Calculated properties

Q: What does r2SCAN+rVV10 give for TlAgNpCl6 in P-31c, #163?
A: The Np magnetic moment is 2.88 μB.

Task: estimate the r2SCAN+rVV10 result for Ba3AsP in P2_1/c, #14.
Answer: B_0 30 GPa

Q: What does HSE06 give for GeNTe in C2/m, #12?
A: The theoretical minimum direct band gap is 0.83 eV, the theoretical energy gap including spin-orbit interaction is 0.70 eV and the theoretical smallest same-k valence-to-conduction gap with SOC is 0.77 eV.

Q: What does r2SCAN+rVV10 give for ordered FrI0.8Cl0.2 in Immm, #71?
A: The theoretical minimum direct band gap is 3.97 eV, the theoretical energy gap including spin-orbit interaction is 3.68 eV and the theoretical smallest same-k valence-to-conduction gap with SOC is 3.68 eV.

Q: What does r2SCAN give for V6PtGa5 in Immm, #71?
A: The B_0 is 136 GPa.

Q: What does r2SCAN+U give for CoMn2TiO6 in R3, #146?
A: The electron density-of-states effective mass is 6.6 m₀, the N_C (300 K) is 4.3e+20 cm^-3, the energy offset of the next same-spin conduction band is 0.15 eV, the energy separation to the opposite-spin conduction band minimum is 1.05 eV, the effective mass (holes) is 1.5 m₀ and the DOS effective mass m*_DOS (holes) is 3.8 m₀.

Task: estimate the r2SCAN result for V2MnRh in P4/mmm, #123.
Answer: absolute value of eQV_zz/h at the manganese nucleus 4.67 MHz, highest NQR transition frequency for Mn 1.40 MHz, rhodium electric field gradient (V_zz) 0.15 ×10²¹ V/m² and electric field gradient asymmetry η at the rhodium nucleus 0.00

Task: estimate the r2SCAN result for ZrPdCuAl in P-6m2, #187.
Answer: R at λ = 450 nm 44 %, R at λ = 550 nm 47 %, R at λ = 633 nm 47 % and R at λ = 650 nm 47 %